First-principles data

With transition-state theory on r2SCAN+rVV10 (no better than guessing on published processes), we obtain for the initial uptake of tricarbonyl(1,3-cyclohexadiene)ruthenium after the inhibitor bis(dimethylamino)dimethylsilane (100 Pa; a full layer wherever it stays) on bare TiN(100) versus amorphous SiO2 with 4.1 OH per nm² (precursor at 10 Pa) (remark: this method missed its lab check on sticking probabilities; first steps on ideal surfaces, not a film's selectivity; one patch of a glass that a learned potential made; the slab has a lower form; this approach missed its lab check on selectivity; uptake on SiO2 may be too high; uptake on TiN(100) is rough) a log10 of the uptake rate on TiN(100) over that on SiO2 (150 °C) of -4.5 and a log10 of the uptake rate on TiN(100) over that on SiO2 (250 °C) of -4.1.